First-principles data

Ru₄CuAl₅, (110)-oriented film, slab thickness ca. 9 Å, Miller indices {310} in the underlying cubic lattice, Ir substitution at the outermost Ru positions; HSE12s; vacuum work function 4.49 eV
Ni₃Te₂Se₄ (010) (space group C2/m), 7.3 Å thick film; PBEsol; vacuum work function 4.99 eV
YAuAgAl (110) (space group F4̄3m), 9.5 Å thick film; PBEsol; vacuum work function 3.74 eV
NbRh (100) (space group Pmma), 6.8 Å thick film; r2SCAN; vacuum work function 4.55 eV
MgSc2Au4In, (11-20) film, about 12 Å thick ({110} on the underlying cubic axes), with Al for the outermost In; HSE06; vacuum work function 3.97 eV
ZrGa2 (space group Cmmm), (010) surface, 19.2 Å film; AM05; vacuum work function 3.64 eV
TiSnSSe3, neutral Sn-on-Se antisite (site 4 of 6) in a sheet, 36-atom cell; HSE12s (remark: doubtful); vacuum work function 5.33 eV
CoGa2 (space group Fddd), (010) surface, 6.5 Å film; HSE06; vacuum work function 4.62 eV
Ni8ZnSi2 (space group Immm), (010) surface, 9.3 Å film; r2SCAN; vacuum work function 4.94 eV
TiPt₂Zn₂ (110) (space group C2/m), 9.8 Å thick film; vdW-DF-C09; vacuum work function 4.55 eV
PuNiC₂ (010) (space group Amm2), 9.0 Å thick film; rVV10; vacuum work function 4.01 eV
HfTaB₄ (112̄0) (space group P6/mmm), 4.7 Å thick film; r2SCAN+SOC; vacuum work function 4.73 eV
Au₃Cu₂ (001) (space group C2/m), 4.5 Å thick film; PBEsol (remark: doubtful: the k-mesh, or the interpolation on it, may be too coarse); vacuum work function 4.80 eV
ordered Hf₀.₂Zr₀.₄Ti₀.₄N (110) (space group I4mm), 6.6 Å thick film; N12; vacuum work function 2.15 eV
CuAlTe₂, v(Al) (q = 0) center in a sheet, supercell of 36 atoms; HSE06; vacuum work function 4.87 eV
PdNiIn3 (space group P-3m1), (10-10) surface, 3.8 Å film; PBEsol; vacuum work function 4.27 eV
Y₅PtTe₄ (110) (space group I4/mmm), 6.0 Å thick film; vdW-DF-cx; vacuum work function 3.19 eV
UNCl (space group P4/nmm), (100) surface, 7.6 Å film; PBEsol+SOC (remark: doubtful); vacuum work function 3.20 eV
SrAuZn₃ (100) (space group I4mm), 8.5 Å thick film; r2SCAN+SOC; vacuum work function 3.36 eV
Ta₂WGe₃Si₃ (001) (space group C2), 19.8 Å thick film; r2SCAN+D3(BJ); vacuum work function 4.19 eV
SnGeTe₃ (space group P3̄1m), two-dimensional structure, thickness of 2 layers; rVV10; vacuum work function 5.06 eV
Cr₂InCl₆ (101̄1) (space group P3̄1m), 12.7 Å thick film; r2SCAN; vacuum work function 4.94 eV
VPdTe₄, Fe(V) center in a sheet, on 1 of 6 sublattice sites; PBEsol (remark: doubtful); vacuum work function 4.54 eV
CaRh2GaGe (space group I4mm), (100) surface, 10.4 Å film; SG4; vacuum work function 3.97 eV
V₂MoAu (100) (space group P4/nmm), 9.2 Å thick film; PBEsol; vacuum work function 4.12 eV
PtPd₄Bi (100) (space group C2/m), 9.3 Å thick film; r2SCAN+SOC; vacuum work function 4.84 eV
BaZn₂Si₂ (100) (space group I4/mmm), 8.9 Å thick film; PBEsol+D3 (remark: doubtful); vacuum work function 3.24 eV
ScAuZnAl, (110)-oriented film, with a thickness of about 9 Å; WC; vacuum work function 3.91 eV
ZrIrCoZn (space group F-43m), (110) surface, 4.3 Å film; MS-PBEl; vacuum work function 3.85 eV
Y3ScAg2 (space group P4/mmm), (101) surface, 13.6 Å film; PBEsol; vacuum work function 3.44 eV
Ta₅Mo (100) (space group C2/m), 19.6 Å thick film; r2SCAN+SOC; vacuum work function 3.80 eV
Sn₅GeSe₆ (010) (space group C2/m), 6.2 Å thick film; HSE06; vacuum work function 4.39 eV